Simulation summary

Task: estimate the PBE result for ordered InP<sub>0.875</sub>As<sub>0.125</sub> (space group Cm).
Answer: electron effective mass 0.03 m_e

Experiment gives ZnS (phase not stated) an electron mass of 0.28 m_e (300 K).
Q: What does PBEsol give for ZnS (space group P3m1)?
A: The electron effective mass is 0.18 m_e.

In experiments on MgSiO3 (Ca-poor pyroxene), the bulk modulus is 108 GPa (adiabatic).
Q: What does MACE-MPA-0 (machine-learned potential) give for MgSiO<sub>3</sub> (space group C2/m)?
A: The bulk modulus is 124 GPa.

Q: What does PBEsol+D3 give for GaAl5N6 (space group P31m)?
A: The electron effective mass is 0.30 m_e.

Task: estimate the WC+SOC result for Ru<sub>2</sub>CuAl<sub>6</sub> (space group C2/m) (+4.5% shear strain between [010] and [100]).
Answer: density of states within about 0.2 eV of the Fermi level 0.207 states/eV per atom

In the lab, SiC (β, cubic, F-43m) shows a formation enthalpy of -65 kJ/mol (298 K).
Q: What does PET-OMat-S (machine-learned potential) give for 51R-SiC?
A: The formation energy is -0.26 eV/atom.

Q: What does HSE06 give for BiSbS3 (space group C2/m)?
A: The calculated smallest direct gap is 1.666 eV.

Q: What does r²SCAN give for KLaHf<sub>2</sub>O<sub>6</sub> (space group P4/mmm)?
A: The formation energy is -3.54 eV/atom.